formula  space group  case  functional  remark  result
gallium mononitride (GaN)  -  Ge on the N site (Ge(N)), charge +1, spin 1, about C3v symmetry, nucleus: Ga with 4 N at 1.92 to 1.96 Å, 4.98 Å from the atom with the most spin, mean of 6 alike  DFT-HSE06  -  quadrupole coupling eQVzz/h of ⁶⁹Ga -8.96 MHz; field-gradient asymmetry η 0.79; net spin on the atom (in its Voronoi cell) 0.007 electrons; net s spin on the atom (in its PAW sphere) 0.001 electrons; net p spin on the atom (in its PAW sphere) 0.005 electrons; net d spin on the atom (in its PAW sphere) 0.003 electrons
Ge-doped wurtzite Zn0.67Mg0.33O with Ge on 2.08% of cation sites and charge-compensating vacancies on 2.08% of cation sites  -  zero external stress, random alloy modelled by one Zn30Mg16GeO48 SQS  r2SCAN+rVV10  -  mean Bader charge of Zn 1.28 e; mean Bader charge of Mg 1.74 e; mean Bader charge of Ge 2.42 e; mean Bader charge of O -1.43 e
O-precovered Mo(110) (θ = 0.5 ML, threefold hollows, 2×1 structure)  -  (dimethylamino)trimethylsilane adsorbed, surface cell area 1.12 nm²  optB88-vdW//r2SCAN+rVV10  not checked against measurements  molecular adsorption energy (negative if bound) -0.90 eV
gaseous Pt(CO)  -  name: carbonylplatinum  ωB97M-V//ωB97X-D3(BJ)  unsure, as CCSD(T) disagrees  adiabatic ionization energy 8.88 eV
Ir(EtCp)(cod) adsorbed on Ir(111) precovered with 7.4 O per nm²  -  1.61 nm² cell, cod: 1,5-cyclooctadiene  rev-vdW-DF2  this method missed its lab check on clean surfaces; includes a transfer of charge that depends on the cell, and is probably overstated; it binds differently on the clean surface  change in adsorption energy from the clean surface (positive if weaker) -0.01 eV
cobalt disilicide (CoSi2)  No. 225  Li diffusing by the vacancy mechanism, substitutional on the Si site, paired with V_Si  DFT-r2SCAN  this method missed its lab check; an upper bound; a lower path may be missing  activation energy of diffusion at a fixed vacancy concentration 1.53 eV
amorphous oxide with a metal composition of In:Ga:Zn = 1:1:2  -  O atom (bonded to 1 In, 1 Ga and 2 Zn; 3.51 Å from the defect) at interstitial H (charge +1; as a hydroxyl; nearest metals Zn at 2.4 Å, Zn at 2.6 Å, Zn at 2.9 Å, In at 2.9 Å and In at 3.4 Å)  DFT-r2SCAN  not checked against measurements; a learned potential made the glass; without the cell's charged background, about 0.2 eV higher per unit of positive charge; with the core hole its sign may differ  initial-state O 1s binding-energy shift (relative to its element's mean in the defect-free film) 0.60 eV; initial-state O 1s binding-energy shift (relative to the same atom without the defect) 0.47 eV
adsorbed AlCl2I on Al/Co-terminated CoAl(110)  -  -  optB88-vdW//rev-vdW-DF2  the same calculation in rev-vdW-DF2 missed its lab check; a pose with a barely broken bond is lower; some starts fell apart, so it may be short-lived  adsorption energy (negative if bound) -2.44 eV; formation energy (against Al(s), HCl(g), HI(g) and H2(g)) -5.60 eV
a free-standing (001) film of 6 cation layers cut from polar orthorhombic (Pca21) Hf0.5Zr0.5O2  -  polar axis c, Hf and Zr in alternate planes, 1×2 cell, with 2 × (OH⁻ added on the positive face and H⁺ added on the negative face), doped with 1 Ge for Hf per 53 Å² cell, dopants in the outermost cation layer at the polarization's positive face  r2SCAN+rVV10  not checked against measurements; sensitive to the arrangement of H  change on doping in the vacuum-level step (polarization's positive face minus polarization's negative face) -0.05 eV
gas-phase reaction Ti(C5Me5)(OMe)3 + NH3 → Ti(NH2)(OMe)3 + C5Me5H  -  -  CCSD(T)//PBE0-D3(BJ)  not checked against measurements  reaction enthalpy at 298 K 85.7 kJ/mol
a Ge dangling bond (backed by two O and one Ge) near the interface of GeO2 on Ge(001) (model 2)  -  1.1 Å into the amorphous GeO2 from interface 1, total charge 0, reaction: Ge• + H2 → Ge-H + H  HISS  one path at one site in one model; not checked against measurements  energy of the initial state relative to the neutral dangling bond alone and H2 in the gas 0.11 eV; energy of the transition state relative to the neutral dangling bond alone and H2 in the gas 1.25 eV; reaction energy from separated reactants to separated products 1.16 eV
gaseous CF3  -  name: trifluoromethyl radical  CCSD(T)//ωB97X-D3(BJ)  not checked against measurements  vertical ionization energy 11.11 eV; vertical electron affinity 0.48 eV; anion vertical detachment energy 3.03 eV
low-density amorphous SiO2  -  one NH3 molecule, one amorphous cell, at its Si9O9 ring bottleneck, nearest atom 2.8 Å from the center in the gas-free matrix, minimum penetrant–matrix distance H–O 2.33 Å  r2SCAN+rVV10  not checked against measurements; the glass is a bond-switching model; one of the path's saddles is unconfirmed, so the barrier may be too low; a lower path may be missing; the top is approximate, as no saddle converged  barrier to permeation (highest point of the easiest path through the glass, relative to the free gas) -0.23 eV; barrier to diffusion (highest point of the easiest path through the glass, relative to the lowest site) 0.50 eV; zero-point correction to the barrier to permeation 0.06 eV
amorphous Al2O3 with 7.2 OH per nm²  -  reaction AsH3 → AsH2* + H* (with the H going to the surface's O), 1.11 nm² cell  r2SCAN+rVV10  one patch of a glass that a learned potential made; the slab has a lower form  Bader charge of the reacting Al atom at the transition state 2.57 e; Bader charge of the reacting O atom at the transition state -1.57 e; Bader charge of the reacting As atom at the transition state 0.04 e; Bader charge of the reacting H atom at the transition state 0.34 e
first intermediate in the aqueous cleavage of the Si-N bond of Si(NHSiH3)2F-NHSiH3 (a cluster model of silicon nitride) by OH⁻ with N(CH3)4⁺  -  3 further explicit waters, etchant at 1 mol/L, its parts already together, associative path; at this point: adduct  ωB97M-V/SMD//B3LYP-D4  -  Si-N Wiberg bond order (bond to the leaving group) 0.69; intrinsic atomic orbital charge on the central Si 1.76 e; intrinsic atomic orbital charge on the leaving N -1.16 e; Si-O Wiberg bond order (new bond) 0.55
CH3C(C)C(CH2)CH3* dissociation to CH3C(CH2)C(C)CH2* + H* at the (10-15) surface of ruthenium  -  -  RPBE//rev-vdW-DF2  not checked against measurements  reaction energy (each species adsorbed separately) -0.43 eV